crystal, symmetry, case, theory, remark, result
LaGaOSe2, #29, -, r²SCAN, -, volume 22.1 Å³/atom
CaSc2ZrO6, #146, -, r²SCAN, -, refractive indices for light polarised (across c) 2.064; refractive indices for light polarised (along c) 1.997
Y2Ru2O7, Fd-3m, -, PBEsol+U, -, electronic permittivity 7.21; ionic permittivity 12.5; refractive index 2.68; birefringence 0.000; reflectance below the gap 0.209; electronic polarisability 20.8 Å³ per formula unit
cristobalite-type BPO4, -, electron transport, HSE06 + spin-orbit coupling, -, Seebeck coefficient at 900 K (doping 1e+18 per cm³) -562 μV/K; Seebeck coefficient at 900 K (doping 1e+19 per cm³) -364 μV/K; Seebeck coefficient at 900 K (doping 1e+20 per cm³) -178 μV/K
Cu2Al2TeSe3, #5, -, r²SCAN + spin-orbit coupling, -, undoped conductivity over relaxation time (900 K) 0.0014 ×10¹⁸ per Ω m s
Sr5Ag2O8, #139, at T = 300 K, r²SCAN, -, lattice thermal conductivity within one 100 nm grain (a) 3.1 W/(m K); lattice thermal conductivity within one 100 nm grain (b) 3.1 W/(m K); lattice thermal conductivity within one 100 nm grain (c) 3.7 W/(m K)
BeSiAsP, #9, -, r²SCAN, -, highest mode slope 9.2 cm-1/GPa; highest mode Gruneisen parameter 1.44; least Gruneisen parameter of modes from 50 cm-1 -0.4; bulk modulus 92 GPa
Y2CdGe2, #127, -, r²SCAN + spin-orbit coupling, "The undoped crystal's own electrons and holes change the coefficient by 10 μV/K or more up to 10²¹ per cm³ at 300 K, up to 10²¹ at 600 K and up to 10²¹ at 900 K, and the second set's often at heavier doping and lower temperature too. Those values, of which some even have their sign reversed, hang on the overlap, and on giving electrons and holes the same relaxation time. r2SCAN can close a real gap. HSE06 gives these bands no gap", undoped Seebeck coefficient (300 K) -1 μV/K; undoped Seebeck coefficient (600 K) 1 μV/K; undoped Seebeck coefficient (900 K) 6 μV/K
AgPd2S3, #164, -, r²SCAN, "may be too low, without LO-TO splitting", highest phonon frequency 340 cm-1
ordered Cd0.5Zn0.5O, #115, -, HSE06 + spin-orbit coupling, -, undoped carriers of each sign (900 K) 8e+15 per cm³
LaNiP, #194, -, r²SCAN, -, plasma energy 2.4 eV; root mean square Fermi speed 0.29 ×10⁶ m/s; states of both spins at Fermi level 0.50 per eV per atom; electron phonon coupling lambda 0.33; transport electron phonon coupling 0.33; phonon energy below which half of the transport coupling lies 16 meV
CrSbSe3, Pnma, at 300 K, r²SCAN+rVV10, -, median speed (heat carriers along the best direction) 1.4 km/s; median lifetime (heat carriers along the best direction) 9.3 ps